formula & symmetry & case & theory & remark & result \\
\hline
a-ZrO2 with a V overlayer & - & - & r2SCAN meta-GGA & a learned potential made the glass & vacuum work function of the separated metal slab 3.95 eV; unrelaxed interfacial separation energy per unit area 3.98 J m⁻² \\
InGaSb2 (100) [zincblende (110)]/GaAs (110) & - & - & r2SCAN+rVV10 with HSE06 band edges & - & valence band offset (InGaSb2 relative to GaAs) 0.105 eV; conduction band offset (InGaSb2 relative to GaAs) -1.09 eV \\
I4/mmm In(110) on Cmcm ZrGe2(010) & - & - & r2SCAN+rVV10 & - & work of separation 1.72 J m⁻²; shortest nearest-neighbor distance across the interface 2.76 angstrom; Φ(In) − Φ(ZrGe2) -0.270 eV \\
GaSe/SiH vdW heterojunction & - & - & r2SCAN+rVV10 & - & adhesion energy 8.12 meV/Å^2; vdW gap width 2.75 angstrom; potential step due to the interface dipole 0.00734 eV \\
Zn3Mo2O9 (001)/CuInS2 (101) & - & - & r2SCAN+rVV10 with HSE06 band edges & - & valence band offset (Zn3Mo2O9 relative to CuInS2) -2.40 eV; conduction band offset (Zn3Mo2O9 relative to CuInS2) 0.812 eV \\
TiSb2 (112) on a Ru (0001) substrate & - & - & r2SCAN+rVV10 & - & work of separation 3.16 J m⁻²; shortest nearest-neighbor distance across the interface 2.60 angstrom; Φ(TiSb2) − Φ(Ru) -0.632 eV \\
Li2PtAl & F-43m & (111) surface & r2SCAN meta-GGA & - & surface energy σ 0.87 J m⁻² \\
Co (0001) on a ZrSiO4 (101) substrate & - & - & r2SCAN+rVV10 & - & interfacial spacing d 2.17 angstrom \\
PtSe2/MoSi2N4 vdW heterojunction & - & - & r2SCAN+rVV10 with HSE06 band edges & this method failed a lab check: barrier for holes & valence band offset (MoSi2N4 relative to PtSe2) -0.158 eV \\
P63/m Nb3S4(11-20) on P4/nmm BaHI(001) & - & - & r2SCAN+rVV10 & - & shortest nearest-neighbor distance across the interface 2.95 angstrom; interface dipole potential step ΔV 0.456 eV \\
Nb3Pt (100) on a KF (100) substrate & - & - & r2SCAN+rVV10 with HSE06 band edges & this method failed a lab check: a barrier's change between two metals on one substrate & φBn 1.90 eV; φBp 6.50 eV \\
Ti5Si3 (10-10) on a WC (11-20) substrate, lattice match 3 & - & - & r2SCAN+rVV10 & - & work of separation 4.68 J m⁻²; shortest nearest-neighbor distance across the interface 2.06 angstrom; Φ(Ti5Si3) − Φ(WC) -0.768 eV \\
P63mc InN(0001)B on P21/m V2O5(001), fit 2 & - & - & r2SCAN+rVV10 with HSE06 band edges & - & valence band offset (InN relative to V2O5) 2.08 eV; conduction band offset (InN relative to V2O5) -0.0700 eV \\
NaInSe2 (10-14) on a CdSiAs2 (110) substrate & - & - & r2SCAN+rVV10 & - & work of separation 0.573 J m⁻²; shortest nearest-neighbor distance across the interface 2.34 angstrom; interface dipole potential step ΔV -1.06 eV \\
Gd2O3 (110)/Ga2Se3 (010) & - & - & r2SCAN+rVV10 with HSE06 band edges & 4f levels left out & valence band offset (Gd2O3 relative to Ga2Se3) -2.21 eV; conduction band offset (Gd2O3 relative to Ga2Se3) 1.13 eV \\
BaAg2 (011) on a MnF2 (101) substrate & - & - & r2SCAN+rVV10 & this method failed a lab check: work of separation & work of separation 0.697 J m⁻² \\